First-principles data

compound, symmetry, system, theory, remark, result
amorphous indium-gallium oxide (1:1 In:Ga), -, "Ga atom (neighbours O at 1.81, 1.89 and 1.91 Å; H at 1.61 Å; nearest metal In at 2.97 Å; 1.61 Å from the defect) at an O vacancy holding one H (charge -1; as H on metal; the missing O was bonded to 3 In and 1 Ga; nearest metals Ga at 1.9 Å, In at 2.4 Å, In at 2.6 Å, In at 2.7 Å and In at 3.1 Å)", LAK ΔSCF on r2SCAN geometries, "not checked against measurements; a learned potential made the glass; it may ionize in a larger cell; metals trap two of the electrons, and in HSE06 such forms are almost never as stable as charge +1; includes a lasting rearrangement of the glass; without the cell's charged background, about 0.2 eV higher per unit of positive charge", Ga 2p BE shift vs. mean Ga BE of the defect-free film 0.09 eV
a-InGaZnO (In:Ga:Zn = 5:1:3), -, "O atom (bonded to 3 In and 1 Zn; 3.10 Å from the defect) at an O vacancy holding one H (charge +1; as H on metal; the missing O was bonded to 3 In and 1 Zn; nearest metals Zn at 1.9 Å, In at 2.1 Å, In at 2.2 Å, In at 2.8 Å and Zn at 3.0 Å)", HSE06 on r2SCAN geometries, such values missed their lab check; a learned potential made the glass, ¹⁷O NMR quadrupolar coupling parameter C_Q 2.53 MHz
Cl/Ru(10-10), -, "1.4 Cl/nm², most stable site", r2SCAN+rVV10 on rescaled rev-vdW-DF2 geometries, the same calculation in rev-vdW-DF2 missed its lab check on pure metals, "binding energy of Cl with respect to gaseous HCl less half a H2 molecule, negative if exothermic -1.83 eV"
ordered Hf0.5Zr0.5O2, "Pc, #7", "Sc–La complex (Sc_{Hf}–La_{Zr}), polar orthorhombic phase, Hf and Zr in alternate (001) planes, charge -1, spin 1/2, about C1 symmetry, nucleus: Sc with 7 O at 2.03 to 2.40 Å, part of the defect, 2.09 Å from the atom with the most spin", DD-PBE0 on HSE06 geometries, "not checked against measurements; this charge is never the stable one; the sign means little, as η is near 1", ⁴⁵Sc quadrupolar coupling constant CQ -6.42 MHz
self-trapped holes (a peroxide at charge +2) in amorphous In-Ga oxide (In:Ga = 1:5), -, "on atoms within a few Å of an O site at the top of the valence band, originally bonded to Ga at 1.77 Å, Ga at 1.78 Å, Fermi level at the conduction band minimum, against the perfect film", r²SCAN, "a learned potential made the glass; not checked against measurements, and a related check on crystals missed; one site in one model", energy of formation for charge state +2 3.61 eV
a-SiO2 with 4.1 surface OH sites per nm², -, "band of the Si-O stretch of OH bonded to Si (mixed with the bend of OH bonded to Si; motion of the slab's own bonds; the higher in wavenumber of 2 such; one mode per cell) at the reacting site before the step O-SiHCl2* + H2O → O-SiHCl(OH)* + HCl (earlier: SiHCl3 binds at O-H and loses Cl as HCl), simulation cell of 1.5 nm²", PBEsol, "not checked against measurements; one small patch, and a learned potential made the glass", infrared intensity per cell for polarization perpendicular to the surface 2.1 km/mol
rock-salt ZnO with 4.17% Al substitution and 2.08% compensating cation vacancies (both per cation site), -, "stress-free, Zn45Al2O48 SQS supercell, one configuration", LDA, the same calculation in r2SCAN+rVV10 missed its lab check, energy above the wurtzite phase 178.3 meV per formula unit
a-InGaZnO (In:Ga:Zn = 1:3:2), -, "O atom (bonded to 1 In, 1 Ga and 1 Zn; 3.15 Å from the defect) at an O vacancy (charge 0; the missing O was bonded to 2 In, 1 Ga and 1 Zn; nearest metals In at 1.8 Å, Zn at 1.9 Å, In at 2.3 Å, Zn at 3.2 Å and Ga at 3.2 Å)", r²SCAN, such values missed their lab check; a learned potential made the glass; includes a lasting rearrangement of the glass, ¹⁷O NMR quadrupolar coupling parameter C_Q 3.86 MHz; quadrupolar asymmetry parameter ηQ 0.11
Al in place of Mo at the coincidence heterointerface of tetragonal MoSi2(110) and pure Ru(0001), -, "area per solute 1.24 nm², surface cell ratio 7:19, relative rotation 4.2°, residual Ru strain 1.6% / 1.3%", PBEsol, "the same calculation in r2SCAN missed its lab check; an idealized interface, with no sites tried inside the Ru; a lower structure may exist; a lower, rearranged form isn't counted; the conductor would break within itself first", "Rice-Wang change in cleavage work per impurity atom (negative when embrittling), impurity left on the Ru side of the cleaved interface -0.66 eV"
N1 V2, "P-31m, #162", "vacancy-assisted Pt migration, occupying the V lattice site, associated with a missing V atom", r²SCAN, not checked against measurements, solute–vacancy binding energy (positive = attractive) 0.52 eV
amorphous InGaZnO4 (cooled at 270 K/ps), -, "Zn atom (bonded to 4 O; 2.74 Å from the defect) at interstitial H (charge +1; as a hydroxyl; nearest metals Zn at 2.3 Å, Zn at 2.6 Å, In at 2.7 Å, Ga at 2.7 Å and Zn at 2.7 Å)", LAK on r2SCAN geometries, such values missed their lab check; a learned potential made the glass, ⁶⁷Zn NQCC (C_Q) 24.0 MHz
oxygen vacancy near the interface between amorphous Al2O3 and SnO(001), -, "SnO side of interface 2, depth 2.8 Å, 4 Sn first neighbours", r2SCAN+rVV10, one site in one model; shallow levels aren't counted, stable charge state for EF from EV to EC in SnO 0.00 e
gas-phase protolysis Sn(N(CH3)2)4 + HCl → Sn(N(CH3)2)3Cl + HN(CH3)2, -, -, PBE0-D3(BJ)//ωB97X-D3(BJ), -, heat of reaction ΔH at 298 K -101.9 kJ mol⁻¹
"polar orthorhombic (Pca2_1) HfO2, Al on 3.12% of cation sites, Y on 3.12% of cation sites, compensating O vacancies on 1.56% of O sites", -, "stress-free, single Hf30AlYO63 special quasirandom structure, collective polarization reversal through the nonpolar tetragonal intermediate", r2SCAN+rVV10, the tetragonal structure is distorted, cell volume per cation at the saddle point 33.51 Å3; calculated band gap (at the transition state) 4.76 eV
a-InGaZnO (In:Ga:Zn = 1:2:1), -, "O atom (bonded to 1 In and 2 Ga; 3.99 Å from the defect) at interstitial H (charge -1; as a hydroxyl; nearest metals Ga at 2.4 Å, Ga at 2.4 Å, In at 2.8 Å, Ga at 2.9 Å and Ga at 3.0 Å)", HSE06 on r2SCAN geometries, "such values missed their lab check; a learned potential made the glass; it may ionize in a larger cell; metals trap two of the electrons, and in HSE06 such forms are almost never as stable as charge +1; includes a lasting rearrangement of the glass", ¹⁷O NMR quadrupolar coupling parameter C_Q 5.33 MHz
H2PO4⁻-induced splitting of MoO2(OH)-OMoO2OH (MoO3 model cluster) at its Mo–O bond under aqueous conditions, -, "3 additional explicit water molecules, 1 M etchant, pathway in which the metal first binds the incoming group", LC-ωPBE-D3(BJ)/SMD//B3LYP-D4, "this method missed its lab check; includes the metal's uptake of water; the metal may hold too few waters; forms with a further bridge, which can be much lower, were left out", "free energy of intermediate 1 (bond not yet cleaved, new ligand other than water bound to the metal) at 25 °C with respect to the separated reactants -46.3 kJ mol⁻¹; TS2 free energy referenced to the free reactants (H-transfer step, T = 25 °C) -13.9 kJ mol⁻¹; relative free energy of the bond-intact second intermediate bearing a new non-aqua ligand on the metal (25 °C, sum of isolated reactants set to zero) -37.9 kJ mol⁻¹; TS3 free energy vs. free reactants (Mo-O bond rupture, 25 °C) -12.4 kJ mol⁻¹"
bare RuAl(110) surface, -, "ordered monolayer of the thiol C6H5F9S (R-SH → RS* + ½ H2, R = 1H,1H,2H,2H-perfluorohexyl), molecular coverage 2.66 nm⁻², 1 per periodic cell", BEEF-vdW on rev-vdW-DF2 geometries, this kind of calculation missed its lab check; r2SCAN+rVV10's magnetism here may be an artefact; such changes were mostly too negative, change in work function after coating (Δφ) 0.19 eV
wurtzite-type GaN with strontium substituted on 4.17% and tin on 4.17% of the cation sites, -, "stress-free, Ga44Sr2Sn2N48 SQS supercell, one configuration", HSE06 on r2SCAN+rVV10 geometries, this method missed its lab check, calculated band gap (counting any defect levels) 2.72 eV
La-doped polar orthorhombic HfO2 (Pca2₁) with La on 6.25% of cation sites and charge-compensating vacancies on 1.56% of O sites, -, "(001)-oriented film at -1% epitaxial strain, biaxial, one Hf30La2O63 special quasirandom structure, uniform switching in which polar layers become spacers and vice versa", r2SCAN+rVV10, not checked against measurements, "activation barrier for ferroelectric switching 78.3 meV per formula unit; energy of the switched state relative to the initial state, with the dopant sites unchanged 37.2 meV per formula unit; spontaneous polarisation along c, taken as half the switched charge 51.9 μC cm⁻²"
amorphous HfO2 on amorphous SiO2, -, O atom (bonded to 1 Si at 1.64 Å and 2 Hf at 2.30 to 2.31 Å; 3.3 Å from the defect's centre; 0.9 Å into the amorphous HfO2 from the interface) at interstitial H (charge +1; 0.9 Å into the amorphous SiO2 from the interface) in a stack, HSE06, one small model of the interface, ground-state O partial charge from intrinsic atomic orbitals -0.89 e
amorphous indium-zinc oxide (1:5 In:Zn), -, "Zn atom (bonded to 4 O; 3.48 Å from the defect) at an O vacancy (charge +2; the missing O was bonded to 1 In and 3 Zn; nearest metals Zn at 2.2 Å, In at 2.3 Å, Zn at 2.3 Å, Zn at 2.5 Å and Zn at 3.3 Å)", LAK on r2SCAN geometries, "such values missed their lab check; a learned potential made the glass; the sign means little, as η is near 1", ⁶⁷Zn NQCC (C_Q) 11.2 MHz
the aqueous cleavage of the Ge-Ge bond of Ge(GeH3)(OH)2-GeH3 (a cluster model of germanium) by HF, -, "2 further explicit waters, etchant at 1 mol/L, direct path with no adduct", LC-ωPBE-D3(BJ)/SMD//B3LYP-D4, this method missed its lab check; ωB97M-V's barriers for Ge and SiGe are far above those from measured etch rates, "overall free-energy barrier ΔG‡ (25 °C, largest climb from the reactants or any earlier minimum) 157.1 kJ mol⁻¹; log10 k (Eyring, per bond, k in s⁻¹, 25 °C, 1 M etchant) -14.7"
Si_i in amorphous Ti37Al27C36, -, "largest-void insertion with ionic relaxation, mean of the per-site values", r²SCAN, "this method missed its lab check; a learned potential made the glass; an estimate, as the glass settled further at some sites; single hops understate the barrier to diffusion", "solution energy at the saddle point of the lowest-barrier hop, relative to bulk Si 1.55 eV"
Nb, "Im-3m, #229", Mn impurity, PBEsol on r2SCAN geometries, the same calculation in r2SCAN missed its lab check; this route is in doubt, "equilibrium activation enthalpy of interstitial diffusion, with its most stable site as the zero of energy 2.32 eV"